Computed values

Vanadium (V, which isn't a vacancy) on Si's site next to interstitial H in 4H-SiC (P63mc) (4H polytype, charge 0, spin 1, on the quasi-cubic site of Si, about Cs symmetry) was studied in DD-PBE0 on HSE06 geometries, where its net spin on all the C atoms equals 0.07 electrons, its net spin on all the H atoms equals 0.09 electrons, its net spin on all the Si atoms equals 0.12 electrons and its net spin on all the V atoms equals 1.72 electrons.